First-principles data

Task: estimate the AM05+U result for trigonal Cd₆S₃Se₂Te (P31m).
Answer: hole conductivity effective mass (directional harmonic mean) 0.219 m₀

Q: What does MACE-MPA-0 (machine-learned potential) give for rhombohedral Mg₃Zn₄O₇ (R3m) (ε_biax = +1% in the (0001) plane)?
A: The volume is 12.5 Å³ per atom.

Task: estimate the DFT (PBEsol) result for rhombohedral Ga₅As₄Sb (R3m).
Answer: polycrystalline shear modulus in the Voigt-Reuss-Hill approximation 38.22 GPa, modulus of elasticity (Hill average) 95.66 GPa, c11 119.9 GPa, c12 39.76 GPa, c13 31.66 GPa and c33 131.2 GPa

Task: estimate the DFT (PBEsol) result for tetragonal EuBi₂O₄I (P4/mmm).
Answer: DOS near EF (about ±0.2 eV) 0.719 states/eV per atom, DOS spin polarization near EF 99.99 % and maximum local spin moment 6.076 μB

Task: estimate the r2SCAN meta-GGA result for VOCl2Br (C2/m) (remark: doubtful: it includes the strain energy of another functional's geometry).
Answer: heat of formation -1.51 eV/atom

Q: What does DFT-LDA give for cubic Rb₂NaAsF₆ (Fm3̄m) (remark: doubtful: it includes the strain energy of another functional's geometry)?
A: The heat of formation is -2.71 eV/atom.

Task: estimate the PBEsol+SOC result for tetragonal MnCoAl₄ (P4/mmm).
Answer: DOS near EF (about ±0.4 eV) 0.493 states/eV per atom, maximum local spin moment 0.867 μB and largest absolute orbital contribution to an atom's magnetic moment 0.032 μB

Task: estimate the r2SCAN meta-GGA result for rhombohedral Ag₆TeS₆ (R3̄m).
Answer: volume 21.2 Å³ per atom

Task: estimate the DFT-LDA result for V9Ti2Re (Cmmm) (+3% biaxial strain in the (010) plane).
Answer: DOS near EF (about ±0.4 eV) 1.551 states/eV per atom

Q: What does r2SCAN meta-GGA give for trigonal NaInSe₂ (P3̄m1) (ε_biax = -2% in the (0001) plane)?
A: The a is 3.901 Å, the c is 7.127 Å, the D_calc is 5.229 g cm⁻³, the mean nearest-neighbor separation is 2.814 Å, the shortest bond length from In to its first coordination sphere is 2.751 Å and the maximum first-shell bond length around indium is 2.751 Å.

Q: What does HISS+SOC give for monoclinic InSb₃SSe₅ (Cm)?
A: The calculated Eg is 0.99 eV.

Task: estimate the r2SCAN meta-GGA result for monoclinic CoPdZn₁₀ (C2/m).
Answer: D_calc 8.441 g cm⁻³, mean nearest-neighbor separation 2.606 Å, a 7.534 Å, cell length b 7.491 Å, c 6.013 Å and cell angle beta (conventional cell) 108.3 deg

Task: estimate the PBEsol+DMFT result for MoW3 (Immm).
Answer: largest long-lived d-shell local moment in the paramagnetic state 0.000 μB, highest instantaneous on-site magnetic moment of the d electrons 1.714 μB and quasiparticle mass renormalization 1.027

Task: estimate the HSE06 hybrid DFT result for rhombohedral Zn₂TiGeO₆ (R3) (remark: without LO-TO splitting).
Answer: highest Γ-point phonon frequency 787 cm^-1

Q: What does DFT (PBEsol) give for tetragonal WNi₄ (I4/mmm)?
A: The heat of formation is 0.04 eV/atom.

Q: What does RPA@r2SCAN give for tetragonal NbNi (P4/mmm)?
A: The heat of formation is -0.11 eV/atom.
Experiment gives NbNi (phase not stated) a formation enthalpy of -45.2 kJ/mol.